Computed values

Within PET-MAD-S 1.6 (machine-learned potential), Cu2PbSe2Te in Imm2 is found to have a volume per atom of 26 Å³ per atom.
Within hybrid DFT (HSE06), ScAlNb2O8 in P2 (remark: doubtful: it includes the strain energy of another functional's geometry) is found to have a mixing energy relative to ScNbO4 and AlNbO4 in the P2/c structure of 22.88 meV/atom.